First-principles data

Formula, Symmetry, Case, Method, Result
HgMo₂Te₄, "R3̄m, No. 166", -, HSE06+D3, calculated direct band gap 1.71 eV; ρ_calc 8.97 g/cm³; E_compound − E_competing phases 25 meV/atom
InGa₂P₃, "Imm2, No. 44", temperature: 300, Boltzmann equation in r²SCAN+rVV10, "average κ_lat (r2SCAN+vdW, 300 K) 49.4 W/m·K; smallest principal value of the lattice thermal conductivity tensor at room temperature from the Boltzmann transport equation with r²SCAN 45.75 W/m·K; κph anisotropy ratio (max/min, 300 K, r2SCAN-BTE) 1.21; mean relative phonon linewidth at room temperature (BTE, r2SCAN) 0.32 %; wave-like tunneling fraction of the lattice thermal conductivity at room temperature from the Boltzmann transport equation with r2SCAN 0.14 %"
CuBe2CoO4, I-4, -, r²SCAN+U, "thermal-conductivity-weighted median phonon mean free path Λ50 at room temperature (Boltzmann transport, r2SCAN with Hubbard U) 87.8 nm; Γ_4ph/Γ_total of heat-carrying phonons at room temperature (r2SCAN+U, BTE) 6.8 %"
NiAs-type magnesium selenide, -, "temperature: 300, mass of: Mg, mass: 50.9", "Boltzmann equation in r²SCAN, with Mg's mass set to 50.9", "directionally averaged κL at room temperature from the r2SCAN phonon BTE with one element's mass altered 4.20 W/m·K; largest eigenvalue of κ_lat (r2SCAN, phonon BTE, T = 300 K, one element's mass altered) 5.07 W/m·K; lattice thermal conductivity along the least conductive direction at room temperature (BTE, r2SCAN, one element's atomic mass modified) 3.76 W/m·K; ratio of maximum to minimum directional lattice thermal conductivity at room temperature from the Boltzmann transport equation with r2SCAN and an altered atomic mass for one element 1.35; orientationally averaged lattice thermal conductivity κl at room temperature with monoisotopic elements and mass substitution on one species (Peierls–Boltzmann equation, r2SCAN) 4.37 W/m·K; mean fractional linewidth ⟨Γ/ω⟩ at room temperature from the phonon BTE (r2SCAN, one element assigned a different mass) 2.14 %"
YSc₂Zr, "R3̄m, No. 166", spin-orbit: if heavy, r²SCAN with the coupling to phonons, "Sommerfeld coefficient γ (r2SCAN, SOC-corrected where applicable) 31.39 mJ/(mol K²)"
Cu₃Ta₇O₁₉, "P1̄, No. 2", (100) facet, r²SCAN+U, specific surface energy 1.16 J m-2
SiB₄O₈, "C2, No. 5", -, r²SCAN, calculated VBM–CBM gap 7.89 eV
T2 phase W₅SiB₂, -, spin-orbit: if heavy, "Eliashberg theory (on r²SCAN's linear response, with PBEsol's spin-orbit correction)", "ξ0 (clean limit, r2SCAN + any SOC correction) 58 nm; relative spread of the superconducting gap over the Fermi surface (r2SCAN, with any SOC correction) 23 %; λ⟨ω²⟩ (r2SCAN, with any SOC correction) 485 meV²"